Calculated properties

A surface Zn atom (bonded to 3 O, and to Cl of the adsorbate; 1.1 Å below the adsorbate-free surface's top heavy atom; one of 2 alike) beside the adsorbed product of the step O-H* + ZrCl4 → O-ZrCl3* + HCl on hydroxylated wz-ZnO(0001) (5.6 μ-OH nm⁻²) (θ = 0.92 nm⁻²) was studied in r2SCAN ΔSCF on r2SCAN+rVV10 geometries (remark: its lab check passed, but had no case like this; the slab has an unscreened polarization field; the product may have lower forms), where its Zn 2p3/2 XPS shift due to final-state effects, measured from the substrate's own peak equals 0.23 eV.